crystal; symmetry; system; method; remark; result
Cu7Ni; Fm-3m; -; PET-OMat-S (machine-learned potential); -; "G_VRH 55.58 GPa; aggregate Young's modulus Y (VRH) 148.6 GPa; highest Gamma-point phonon wavenumber of the calculated cell 259.9 cm-1; Poisson's ratio (Hill) 0.337; polycrystalline P-wave velocity 5.016 km/s; shear sound speed (polycrystalline) 2.486 km/s"
CoReS4; Cmmm; -; LAK; doubtful: it includes the strain energy of another functional's geometry; ΔH_f -0.21 eV atom⁻¹
BaLaFe2O5; P4/mmm; spins alternating (001) planes; GGA-PBEsol; -; magnetization M 0.06 μB per atom
hexagonal tricobalt nitride; -; (10-10)-plane biaxial strain: +1.6%; GGA-PBEsol; -; atomic volume 9.4 Å3/atom